{"formula": "gaseous SnCp2", "case": "name: bis(cyclopentadienyl)tin", "xc": "r²SCAN-D4//ωB97X-D3(BJ)", "remark": "not checked against measurements", "vertical ionization energy [eV]": 7.52, "adiabatic ionization energy (the cation is rearranged) [eV]": 7.22, "adiabatic electron affinity (the anion is rearranged) [eV]": 0.47, "anion vertical detachment energy (the anion is rearranged) [eV]": 1.50}
{"formula": "gaseous InMe(nBu)", "case": "name: butyl(methyl)indium", "xc": "PBE0-D3(BJ)//ωB97X-D3(BJ)", "remark": "not checked against measurements", "vertical ionization energy [eV]": 6.52, "adiabatic ionization energy [eV]": 5.50, "vertical electron affinity [eV]": 0.71, "adiabatic electron affinity [eV]": 1.19, "anion vertical detachment energy [eV]": 1.38}
{"formula": "gaseous TaCl4(NHtBu)", "case": "name: (tert-butylamido)tetrachlorotantalum", "xc": "ωB97M-V//ωB97X-D3(BJ)", "remark": "not checked against measurements", "vertical ionization energy [eV]": 9.91, "vertical electron affinity [eV]": 1.92, "adiabatic electron affinity [eV]": 2.30, "anion vertical detachment energy [eV]": 2.63}
{"formula": "gaseous IrHCl", "case": "name: chlorohydridoiridium", "xc": "B2GP-PLYP-D3(BJ)//ωB97X-D3(BJ)", "remark": "not checked against measurements", "vertical ionization energy [eV]": 9.19, "adiabatic ionization energy [eV]": 9.05, "adiabatic electron affinity [eV]": 2.70, "anion vertical detachment energy [eV]": 3.10}
{"formula": "gaseous ZnCl(OtBu)", "case": "name: (tert-butoxo)chlorozinc", "xc": "B2GP-PLYP-D3(BJ)//ωB97X-D3(BJ)", "remark": "not checked against measurements", "vertical ionization energy [eV]": 9.81, "adiabatic ionization energy [eV]": 9.33, "adiabatic electron affinity [eV]": 0.73, "anion vertical detachment energy [eV]": 2.08}
{"formula": "gaseous FeF(CO)4", "case": "name: tetracarbonylfluoroiron", "xc": "PBE0-D3(BJ)//ωB97X-D3(BJ)", "remark": "not checked against measurements", "vertical ionization energy [eV]": 8.47, "vertical electron affinity [eV]": 1.41}
{"formula": "gaseous GeCl(NH2)3", "case": "name: triaminochlorogermane", "xc": "B2GP-PLYP-D3(BJ)//ωB97X-D3(BJ)", "remark": "not checked against measurements", "vertical ionization energy [eV]": 9.83, "adiabatic ionization energy [eV]": 8.97, "adiabatic electron affinity [eV]": 0.02, "anion vertical detachment energy [eV]": 2.25}
{"formula": "gaseous NbBr2", "case": "name: niobium dibromide", "xc": "CCSD(T)//ωB97X-D3(BJ)", "remark": "not checked against measurements", "vertical ionization energy [eV]": 8.31, "adiabatic ionization energy [eV]": 7.97, "vertical electron affinity [eV]": 1.38}
{"formula": "gaseous MoCpMe2", "case": "name: (cyclopentadienyl)dimethylmolybdenum", "xc": "r²SCAN-D4//ωB97X-D3(BJ)", "remark": "not checked against measurements; a ground state's spin is unsure", "vertical ionization energy [eV]": 6.77, "adiabatic ionization energy [eV]": 6.05, "vertical electron affinity [eV]": 0.57, "adiabatic electron affinity [eV]": 0.68, "anion vertical detachment energy [eV]": 0.72}
{"formula": "gaseous BH", "case": "name: boron monohydride", "xc": "r²SCAN-D4//ωB97X-D3(BJ)", "remark": "this method's mean absolute error is over its lab check's limit", "vertical ionization energy [eV]": 9.36}
{"formula": "gaseous SiMe2(NMe2)2", "case": "name: bis(dimethylamino)dimethylsilane", "xc": "CCSD(T)//ωB97X-D3(BJ)", "remark": "not checked against measurements", "vertical ionization energy [eV]": 8.07, "adiabatic ionization energy [eV]": 7.35}
{"formula": "gaseous Pt(MeCp)Me2", "case": "name: dimethyl(methylcyclopentadienyl)platinum", "xc": "PBE0-D3(BJ)//ωB97X-D3(BJ)", "remark": "not checked against measurements", "vertical ionization energy [eV]": 6.88, "adiabatic ionization energy [eV]": 6.65, "vertical electron affinity [eV]": 1.04, "adiabatic electron affinity [eV]": 1.50, "anion vertical detachment energy [eV]": 2.10}